compound & space group & functional & result \\
\hline
HgZn$_{2}$SSe$_{2}$ & Cm & r2SCAN+D3(BJ)-ATM & hole mass (harmonic mean over directions) 0.252 m_e \\
Hf2S3Te & P3m1 & r2SCAN+D3(BJ) & volume 24 Å³/atom \\